Computed values

[r²SCAN] cubic germanium (Ge) (Fd-3m), B substituting for Ge at the 90° Shockley partial, Burgers vector 1/6⟨112⟩, line along ⟨110⟩, glide plane (111), core structure: glide set, with the single-period reconstruction, one defect per 16.1 Å of line (remark: this method missed its lab check in Si): segregation energy to the dislocation with E_F at VBM + 0.02 eV, sign chosen so that positive means attraction = 0.40 eV, segregation energy to the dislocation with E_F at VBM + 0.25 eV, sign chosen so that positive means attraction = 0.40 eV
[r2SCAN+rVV10//rev-vdW-DF2] elementary step *CH3CH2I → *CH2CH2I + *H on Ru(0001) in the presence of 1.9 adsorbed MeCp per nm², in-plane cell area 1.59 nm² (remark: the same calculation in rev-vdW-DF2 missed its lab check on clean surfaces' barriers; the saddle is mainly another motion than the bond's breaking; the clean surface's cell may differ in width; the clean surface's value is doubtful; further bonds break past the saddle): ΔE_a,app (covered − clean), with gas-phase reference states = 0.20 eV
[DD-PBE0 on HSE06 geometries] alpha-quartz silica, Be_Si defect, charge -1, spin 1/2, about C1 symmetry, nucleus: Si with 4 O at 1.61 Å, 4.25 Å from the atom with the most spin (remark: the isotropic part lacks core polarization): A_iso(²⁹Si) = -1.59 MHz, anisotropic part b of the silicon-29 hyperfine interaction (where A∥ = a + 2b) = -0.34 MHz
[transition-state theory on ωB97M-V//r2SCAN+rVV10 with a CCSD(T) cluster correction] otherwise H-covered diamond(111), reaction H(g) + F* → HF(g) (abstraction by a radical) at a surface C atom, a neighbouring C bears H, 0.88 nm² cell (remark: r2SCAN+rVV10 missed its lab check on barriers): log rate (base 10, s⁻¹ per free site) with the gas at 1 Torr as the initial state, at 700 °C = 0.1, log rate (base 10, s⁻¹ per free site) with the gas at 1 Torr as the initial state, at 900 °C = 1.1, log rate (base 10, s⁻¹ per free site) with the gas at 1 Torr as the initial state, at 1100 °C = 1.8
[HSE06 ΔSCF on r2SCAN+rVV10 geometries] β-Ga2O3 (010) surface without adsorbates, surface Ga atom (bonded to 5 O; 1.7 Å below the adsorbate-free surface's top heavy atom) beside intact adsorbed hexafluoroacetylacetone (enol), areal coverage of 0.73 per square nanometer (remark: its lab check passed, but had no case like this; the surface is metastable, as it has a lower form; its calibration, in a metal, may not carry over; at best metastable, as a reacted form is lower; a bond of the surface opens): E_B(Ga 2p3/2) (adsorbate-free surface E_vac = 0, calibrated to one experimental line) = 1123.26 eV
[r2SCAN+rVV10] InGaZnO4 (amorphous, surface OH: 6.9 nm⁻²), gain peak (mostly the O-H stretch of OH bonded to Ga and W) in the infrared difference spectrum (after less before, reacting groups only, field normal to the surface, 20 cm-1 line width) of the step O-WF5* + H2O → O-WF4(OH)* + HF (earlier: WF6 binds at O-H and loses F as HF), in-plane cell area of 1.2 nm² (remark: not checked against measurements; one small patch, and a learned potential made the glass; the product may have lower forms): IR intensity increase ΔI per cell, as one line of the same peak height = 59 km/mol
[r2SCAN+rVV10] near-interface hydrogen interstitial in a-HfO2/ML-MoS2, monolayer MoS2, 0.4 Å from interface 2, O CN = 1 at q = +1, Hf CN = 1 at q = -1 (remark: one site in one model; one charge is only metastable; the same calculation in HSE06 missed its lab check): Fermi level at the +1/0 charge-state crossover, relative to the monolayer MoS2 VBM = 3.75 eV, Fermi level at the +1/-1 charge-state crossover, relative to the monolayer MoS2 VBM = 2.52 eV
[DLPNO-CCSD(T)/CBS//B3LYP-D4 plus ωB97M-V/SMD solvation] the aqueous cleavage of the Si-Si bond of SiH2F-SiH3 (a cluster model of silicon) by HF2⁻ with NH4⁺, 3 further explicit waters, etchant at 1 mol/L, its parts already together, associative path (remark: this method missed its lab check): free energy of activation ΔG_act (25 °C, max. rise from reactants or any prior minimum) = 81.5 kJ mol⁻¹, common logarithm of the transition-state theory (TST) rate per bond per second with 1 molar pre-associated etchant at 25 °C = -1.5
[r2SCAN on HSE06 geometries] monoclinic zirconium dioxide, Ge_Zr–Hf_Zr, spin-1/2 center with charge -1 and roughly C1 symmetry (remark: this charge is never the stable one): total net spin on germanium atoms = 0.48 electrons, total net spin on hafnium atoms = 0.00 electrons, total net spin on oxygen atoms = 0.46 electrons, total net spin on zirconium atoms = 0.06 electrons
[DD-PBE0 on HSE06 geometries] β-silicon carbide, B_Si–Va_Si, 3C phase, -1 charge state, spin-1 state, near-Cs symmetry (remark: the ground state is unsure; may be spin-contaminated): total net spin on boron atoms = 0.01 electrons, total net spin on carbon atoms = 1.90 electrons, total net spin on silicon atoms = 0.10 electrons
[PBEsol on HSE06 geometries] cubic gallium phosphide, Zn_Ga–H_i, charge -1, spin 1/2, about Cs symmetry, nucleus: Ga with 4 P at 2.36 Å, 3.89 Å from the atom with the most spin (remark: this charge is never the stable one): Voronoi atomic spin population ρ = 0.021 electrons
[PBEsol] a single Ir adatom on Ag(111) under 1.5% of biaxial compression (remark: not checked against measurements; functionals disagree on its spin): E_d (hopping, easiest direction) = 0.067 eV
[finite-field PBEsol] hydroxylated monoclinic HfO2(001), with 7.6 bridging OH per nm², those unreacted O-H bonds that were held in place (1 per cell) around the step O-H* + (O)2HfCl2* → (O)3HfCl* + HCl (earlier: HfCl4 binds at O-H and loses Cl as HCl, then the grafted group loses Cl as HCl to another O-H; one surface proton had also moved), 1.1 nm² cell (remark: not checked against measurements; the product may have lower forms; each bond is taken as a local mode): integrated molar absorption coefficient summed over their IR stretching bands (after the step, field normal to the surface) = 9 km/mol
[PBE0-D3(BJ)//ωB97X-D3(BJ)] the product complex of the gas-phase ligand exchange Al(CH3)F2 + Al(CH3)3 → Al(CH3)2F + Al(CH3)2F, singlet (remark: not checked against measurements): enthalpy relative to the separated reactants at 298 K = -194.1 kJ mol⁻¹
[optB88-vdW on rev-vdW-DF2 geometries] bare TiN(100), ordered monolayer of the carboxylic acid C7H5F9O2 (R-COOH → RCOO* + ½ H2, R = 1H,1H,2H,2H-perfluorohexyl), 2.8 molecules per nm², 1 per cell (remark: not checked against measurements; noisy by about 0.05 eV): Φ_bare = 3.20 eV
[RPBE on r2SCAN geometries] orthorhombic iridium monosilicide (IrSi) (Pnma), vacancy-mediated rhodium diffusion, at an Ir lattice site with a paired Ir vacancy, cell axes ordered b < a < c (remark: the same calculation in r2SCAN missed its lab check; an upper bound): E_a for diffusion at constant c_v = 2.55 eV
[rev-vdW-DF2] surface-hydroxylated α-Al2O3(0001) with bridge-bonded OH at an areal density of 15.3 nm⁻², band of the bend of OH bonded to two Al (mixed with the bend of OH bonded to two Al and Mo; the 2nd highest in wavenumber of 3 such; 5 modes per cell) at the reacting site after the step O-H* + O-MoF5* → (O)2MoF4* + HF (earlier: MoF6 binds at O-H and loses F as HF), in-plane cell area of 1.4 nm² (remark: such values missed their lab check in r2SCAN+rVV10; the product may have lower forms): intensity-weighted harmonic frequency ΣI_iω_i/ΣI_i = 916 1/cm
[r2SCAN with semicore states] a-InZnO (In:Zn = 1:1), Zn atom (bonded to 5 O at 1.98 to 2.17 Å), defect-free quenched configuration #6 (remark: such values missed their lab check; a learned potential made the glass): ⁶⁷Zn NQCC (C_Q) = 21.5 MHz
[LAK ΔSCF on r2SCAN geometries] amorphous InGaZnO_x (In/Ga/Zn molar ratio 1/2/1), Ga atom (with a share of the trapped electrons; neighbours O at 1.89, 1.92 and 2.00 Å; nearest metal In at 2.75 Å; 1.61 Å from the defect) at an O vacancy with one H 2.3 Å away (charge -1; as H on metal; the missing O was bonded to 1 In, 2 Ga and 1 Zn; the metals nearest to the vacant site are Ga at 1.6 Å, In at 1.7 Å, Ga at 2.5 Å, Zn at 2.6 Å and In at 3.7 Å) (remark: not checked against measurements; a learned potential made the glass; metals trap two of the electrons, and in HSE06 such forms are almost never as stable as charge +1; without the cell's charged background, about 0.2 eV higher per unit of positive charge): Ga 2p binding energy relative to the average for gallium in the defect-free film = -0.91 eV
[PBEsol] clean (110) surface of molybdenum, band of the antisymmetric Mo-C stretch of C bonded to Co, three Mo and O (mixed with the Co-C stretch of C bonded to Co, three Mo and O; the lower in wavenumber of 2 such; one mode per cell) at the reacting site after the step CoCp(CO)2 → Co(C5H5)(CO)* + CO*, in-plane cell area of 1.1 nm² (remark: the product may have lower forms): average length of the bonds undergoing the stretching vibration = 2.216 Å
[r²SCAN] a-GaZnO (Ga:Zn = 1:2), O atom (bonded to 1 Ga and 2 Zn; 3.85 Å from the defect) at an O vacancy (charge +2; the missing O was bonded to 1 Ga and 3 Zn; nearest metals Zn at 2.3 Å, Zn at 2.8 Å, Zn at 3.3 Å, Zn at 3.3 Å and Zn at 3.6 Å) (remark: not checked against measurements; a learned potential made the glass; includes a lasting rearrangement of the glass; without the cell's charged background, about 0.2 eV higher per unit of positive charge; with the core hole its sign may differ): initial-state O 1s core-level binding energy shift relative to the O average in the defect-free film = -0.13 eV, ΔE_B(O 1s, initial state) with respect to the same site in the defect-free cell = 0.28 eV
[r2SCAN + Kubo-Greenwood on PBEsol geometries] structurally amorphous Ru45W30N25, liquid-quenched, without atomic vibrations (remark: this method missed its lab check on glasses; a learned potential made the glass): residual dc resistivity = 165 μΩ·cm
[r²SCAN] interfacial N dangling bond backed by two Al and one Ga, with F added, in SiO2 on the polar faces of Al0.25Ga0.75N, 1.0 Å inside Al0.25Ga0.75N from interface 2, SiO2/Al0.25Ga0.75N on the (000-1) N face (remark: one site in one model; a lower structure may be missing; the passivant doesn't stay bonded at the defect; the defect moves or rebonds away from this site; the same calculation in HSE06 missed its lab check): ε(0/-1) − E_VBM, Al0.25Ga0.75N = 1.15 eV, ε(-1/-2) − E_VBM, Al0.25Ga0.75N = 1.78 eV
[PBEsol on HSE06 geometries] HfZrO4 (Pc), F on O's site next to Ga on Hf's site, polar orthorhombic phase, Hf and Zr in alternate (001) planes, charge -1, spin 1/2, on the O site with 2 Hf and 1 Zr at a mean 2.11 Å, about C1 symmetry, nucleus: O with 1 Ga at 1.97 Å, 1 Hf at 2.09 Å and 1 Zr at 2.10 Å, 1.97 Å from the atom with the most spin (remark: this charge is never the stable one): ¹⁷O isotropic hyperfine coupling constant = -101 MHz, electron–nuclear dipolar coupling constant T for ¹⁷O (A∥ = A_iso + 2T) = -11.4 MHz, electric quadrupole interaction constant eQV_zz/h of O-17 = -2.78 MHz, Voronoi atomic spin population ρ = 0.083 electrons